| compound | symmetry | case | theory | remark | result |
|---|---|---|---|---|---|
| reaction H2* → 2 H* on Al-terminated θ-CuAl2(001) precovered with 8.2 CH3 per nm² | - | in-plane cell area 1.46 nm² | r2SCAN+rVV10//rev-vdW-DF2 | the same calculation in rev-vdW-DF2 missed its lab check on clean surfaces' barriers; the surface itself rearranges | activation barrier from the adsorbed reactant 0.94 eV; reverse activation barrier from the separately adsorbed products 1.19 eV; energy of the transition state relative to the gas-phase reactant 0.89 eV; energy of the transition state less that on the clean surface, both relative to the gas 0.38 eV |
| amorphous Al2O3 with 7.2×10¹⁴ OH/cm² | - | reaction C10H23OSi* + H* → C10H24OSi at a full inhibitor layer of (dimethylamino)dimethyl(octyl)silane (bound by SiMe2(nOct)(NMe2) + H* → SiC10H23* + C2H7N; 2.7 per nm²), A = 1.11 nm² per cell | transition-state theory on rev-vdW-DF2//r2SCAN+rVV10 | r2SCAN+rVV10 missed its lab check on layers' densities and losses; one patch of a glass that a learned potential made; the slab has a lower form | Arrhenius activation energy of desorption of the gaseous product (250 °C) 1.40 eV; log10 of the rate constant of desorption of the gaseous product in s⁻¹ (250 °C) 7.3 |
| one Mo atom adsorbed on the Rh(111) slab with an applied equibiaxial tensile strain of 1.5% | - | - | r2SCAN+rVV10 | this method missed its lab check on metal adatoms; the slab's magnetism may be an artefact | adsorption energy from the free atom (negative if bound) -4.681 eV |
| aqueous-phase scission of the germanium–silicon bond in Ge(GeH3)2(OH)-SiH3 (a molecular model for SiGe) by the F⁻ ion | - | 1 M etchant, +3 explicit H2O, direct reaction, no adduct formed | PBE0-D3(BJ)/SMD//B3LYP-D4 | this method missed its lab check | Gibbs energy of the reactant complex relative to the separated reactants (25 °C) 24.1 kJ/mol; Gibbs energy of the intermediate relative to the separated reactants (with the bond broken and a new group on the center, 25 °C) 136.3 kJ/mol; Gibbs energy of the second transition state relative to the separated reactants (H transfer, 25 °C) 139.0 kJ/mol; Gibbs energy of the product complex relative to the separated reactants (25 °C) 53.6 kJ/mol |
| amorphous InGaZnO4 of low density (5.53 g/cm³) | - | Ga atom (bonded to 4 O; 3.98 Å from the defect) at an O vacancy holding two H (charge +2; as one H on metal and a hydroxyl; the missing O was bonded to 1 Ga and 2 Zn; nearest metals Ga at 2.1 Å, Zn at 2.2 Å, Zn at 2.5 Å, Zn at 3.3 Å and Ga at 3.9 Å) | LAK on r2SCAN geometries | such values missed their lab check; a learned potential made the glass | quadrupole coupling C_Q of ⁷¹Ga 17.0 MHz |
| the reaction HCOOH* → HCO* + OH* on Mo(110) | - | - | RPBE//rev-vdW-DF2 | not checked against measurements | reaction energy (each species adsorbed separately) -1.39 eV |
| the C11b MoSi2(110) / 2.8 F atoms per nm² / C11b MoSi2(110) junction | - | listed from the bottom up, close-packed rows parallel | PBEsol + Landauer transport | the same calculation in r2SCAN missed its lab check on sharp joins of pure metals; an idealized interface; sensitive to the cell, as the crystal has few channels | specific resistance 28.9 fΩ m²; mean electron reflection probability 77.8 %; Landauer conductance per area 0.02692 ×10¹⁵ S/m² |
| NaSn5 | P-421m | geometry optimized at the r²SCAN level | GGA-PBEsol | - | ballistic conductance per area (across the (001) plane) 0.0557 ×10¹⁵ S/m²; ballistic conductance per area (across the (100) plane) 0.296 ×10¹⁵ S/m²; ballistic conductance per area (across the (110) plane) 0.341 ×10¹⁵ S/m²; ballistic conductance per area (across the (101) plane) 0.249 ×10¹⁵ S/m²; ballistic conductance per area (across the (111) plane) 0.309 ×10¹⁵ S/m² |
| gas-phase ion-pair formation e⁻ + SnCl3(NMe2) → SnCl3⁻ + NMe2⁺ + e⁻ | - | - | PBE0-D3(BJ)//ωB97X-D3(BJ) | not checked against measurements; a ground state's spin is unsure; the ion is taken intact, though it has a lower isomer | thermochemical threshold energy at 0 K 7.02 eV |
| the reaction AlH2Br* → AlHBr* + H* on Al-terminated Al3Ti(110) | - | - | rev-vdW-DF2 | this method missed its lab check | activation barrier from the adsorbed reactant 0.41 eV; energy of the transition state relative to the gas-phase reactant -1.55 eV |
| gas-phase electron-impact dissociative ionization e + RhO(OH) → RhO⁺ + OH + 2e | - | - | B2GP-PLYP-D3(BJ)//ωB97X-D3(BJ) | not checked against measurements | thermochemical threshold energy at 0 K 11.74 eV |
| extra hydrogen atom in an interstitial position near the (001) Si/SiO2 boundary (atomistic model 2) | - | d = 0.1 Å into Si from interface 2, 2-fold Si coordination for q = +1, 1-fold for q = -1 | HSE | one site in one model; shallow levels aren't counted; includes a wider rearrangement of the stack; its depth differs with its charge | stable charge with the Fermi level at the VBM of Si 1 e; stable charge with the Fermi level at the CBM of Si -1 e |
| gas-phase reaction In(NMe2)2(OiPr) → In(NMe2)2 + OiPr | - | - | CCSD(T)//PBE0-D3(BJ) | not checked against measurements; the program warned about an electronic state | bond dissociation enthalpy at 298 K 314.2 kJ/mol |
| diamond cubic Si | Fd-3m | Sb–N defect pair (Sb_Si–N_i), charge +1, spin 1/2, about Cs symmetry, nucleus: Si with 1 N at 1.73 Å and 2 Si at 2.29 Å, with the most spin | HSE | sensitive to the k-mesh; the isotropic part lacks core polarization | principal ²⁹Si hyperfine value (smallest in size) -99.1 MHz; principal ²⁹Si hyperfine value (middle in size) -99.9 MHz; principal ²⁹Si hyperfine value (largest in size) -247 MHz |
| Sr-doped anatase TiO2 with 1 Sr on the Ti sublattice and 2 H at interstitial sites per 16 f.u. | - | lowest-energy configuration found, zero stress, space group C2 | GGA-PBEsol | not checked against measurements | lowest zone-center optical phonon (50-atom cell, no LO-TO splitting) 56 cm-1; highest zone-center optical phonon (50-atom cell, no LO-TO splitting) 3452 cm-1 |
| BAs | F-43m | interstitial sodium at a coherent (111) twin boundary, ortho-twin, in the +1 charge state | r²SCAN | - | Bader charge of Na (on the lowest site in the fault) 0.78 e; distance from Na to its nearest atom (on the lowest site in the fault) 2.273 Å; Bader charge of Na (far from the fault) 0.76 e; distance from Na to its nearest atom (far from the fault) 2.192 Å |
| amorphous In-Ga-O with In:Ga = 3:1 | - | O atom (neighbours In at 2.14 Å (which has 5 O), In at 2.18 Å (6 O), In at 2.29 Å (4 O), In at 2.34 Å (6 O); 2.76 Å from the defect) at an O vacancy (charge 0; the missing O was bonded to 3 In; nearest metals In at 1.7 Å, In at 2.0 Å, In at 2.1 Å, In at 3.7 Å and In at 3.7 Å) | r²SCAN | such values missed their lab check; a learned potential made the glass; the structure isn't a minimum in HSE06; it may ionize in a larger cell; the sign means little, as η is near 1 | quadrupole coupling C_Q of ¹⁷O -1.43 MHz; field-gradient asymmetry η 0.79 |
| amorphous Ga-Zn-O with Ga:Zn = 5:1 | - | O atom (bonded to 3 Ga and 1 Zn; 2.14 Å from the defect) at an O vacancy holding one H (charge -1; as H on metal; the missing O was bonded to 3 Ga; nearest metals Ga at 1.5 Å, Ga at 1.7 Å, Ga at 1.9 Å, Ga at 3.3 Å and Ga at 3.5 Å) | HSE06 on r2SCAN geometries | such values missed their lab check; a learned potential made the glass; metals trap two of the electrons, and in HSE06 such forms are almost never as stable as charge +1 | quadrupole coupling C_Q of ¹⁷O -2.37 MHz |
| gas-phase dissociative ionization e⁻ + TiCp2Me2 → TiCpMe2 + Cp⁺ + 2 e⁻ | - | - | PBE0-D3(BJ)//ωB97X-D3(BJ) | not checked against measurements | thermochemical threshold energy at 0 K 11.33 eV |
| Ru(s) formation from RuO4(g) and 2 N2H4(g) with 2 N2(g) and 4 H2O(g) as by-products | - | - | optB88-vdW//rev-vdW-DF2 | this method missed its lab check, putting depositions too far uphill | electronic reaction energy -6.76 eV; reaction free energy with each gas at 1 bar (200 °C) -9.14 eV; reaction free energy with each gas at 1 bar (300 °C) -9.58 eV; reaction free energy with each gas at 1 bar (400 °C) -10.03 eV |
| pair of neutral Tc and Cs atoms in vacuum | - | lowest-energy electronic state found | scalar-relativistic r2SCAN | - | highest occupied orbital energy (2.4 Å apart) -2.75 eV; highest occupied orbital energy (2.6 Å apart) -2.30 eV |
| CH3CH(ads) → CH2CH(ads) + H(ads) on CoAl(110) with mixed Al/Co termination | - | - | optB88-vdW//rev-vdW-DF2 | the same calculation in rev-vdW-DF2 missed its lab check | activation barrier from the adsorbed reactant 0.36 eV |
| N on the O sublattice at the 180° domain boundary on (010) in polar orthorhombic HfO2 (Pca2_1, No. 29) | - | with the tetragonal pattern kept and the polar layers in register, at -1% biaxial strain across the polar axis, charge -1, defect at (0.25, 0.25, 0.25) of the non-polar parent's cell, 4-fold O site, one defect per 53 Å² of wall | PBEsol on r2SCAN+rVV10 geometries | not checked against measurements; uncorrected for its images' field, which can attract the wall | binding energy to the wall (positive if they attract) 0.005 eV; size of its energy difference between the two domains 0.001 eV |
| one gallium atom on an unsupported, defect-free monolayer of 1H-MoTe2 | - | TS for passing through the sheet | r2SCAN+rVV10 | - | deformation energy of the sheet 3.14 eV |
| stepwise complex formation equilibrium [CrCl3(H2O)3] + Cl⁻ ⇌ [CrCl4(H2O)2]⁻ + H2O in aqueous medium | - | - | r2SCAN-D4/SMD//B3LYP-D4 with no outer waters | the same calculation in ωB97M-V/SMD missed its lab check; the method's mean absolute error on like measurements is 8.8 log units | log10 of the binding constant at 25 °C 3.8 |
| Ti5Si3 | P63/mcm | Ta_i migration | r²SCAN | - | magnetic moment of Ta (in the lowest state) 0.0 μB; relaxation volume (in the lowest state) 13.6 Å³; shortest Ta-Si distance (in the lowest state) 2.59 Å; shortest Ta-Ti distance (in the lowest state) 3.11 Å |
| reaction Ta(N(CH3)2)2(NH)* → Ta(N(CH3)2)(NH)* + N(CH3)2* on N-terminated ε-TaN(10-11) | - | - | harmonic transition-state theory on rev-vdW-DF2 | this method missed its lab check on barriers | log10 of the forward rate constant in s⁻¹ (200 °C) 1.4; log10 of the forward rate constant in s⁻¹ (300 °C) 3.5; log10 of the forward rate constant in s⁻¹ (400 °C) 4.9; log10 of the backward rate constant in s⁻¹ (300 °C, per site at unit coverages) 6.6 |
| bare CoO(100) | - | reaction Co* + NbF5(g) → [1 Nb in Co's place, with 3 F adsorbed]* + CoF2(g) at a top Co atom (originally bonded to 5 O), 1.42 nm² cell | r2SCAN+rVV10 | not checked against measurements | reaction energy of the conversion 0.33 eV |
| one Y atom on free-standing pristine monolayer 1T-TiS2 | - | - | HSE06+rVV10 on r2SCAN+rVV10 geometries | not checked against measurements | barrier to pass through the sheet from where it lands 3.01 eV |
| baddeleyite (ZrO2) | - | Zr self-interstitial (Zr_i), charge +2, atom: Zr with 7 O at 2.06 to 2.28 Å, 4.3 Å from the defect | r2SCAN ΔSCF | such values missed their lab check, which had only other elements; less sure, as charge may have moved towards the hole | core-level Zr 3d binding-energy shift (relative to the perfect crystal) 0.16 eV; final-state (screening) part of the Zr 3d shift (relative to the perfect crystal) -0.30 eV |
| amorphous HfO2 with 6.7×10¹⁴ OH/cm² | - | bis(cyclopentadienyl)dimethylhafnium adsorbed on a full inhibitor layer of acetic acid (bound by AcOH + OH* → C2H3O2* + H2O; 6.7 per nm²), supercell area 1.19 nm², p_gas = 10 Pa | transition-state theory on optB88-vdW//r2SCAN+rVV10 | not checked against measurements; one patch of a glass that a learned potential made; with estimated vibrations | log10 of the equilibrium fractional coverage by the intact molecule, ignoring reactions (250 °C) -5.0 |
| gaseous MoSF4⁺ | - | doublet, rearranged, cation of: tetrafluorosulfidomolybdenum | ωB97X-D3(BJ) | - | Hirshfeld charge on the Mo atom 1.10 e; Hirshfeld charge on the S atom 0.28 e; least positive Hirshfeld charge on one F atom -0.13 e; most positive Hirshfeld charge on one F atom -0.01 e; Hirshfeld spin population on the Mo atom 0.83; Hirshfeld spin population on the S atom -0.04 |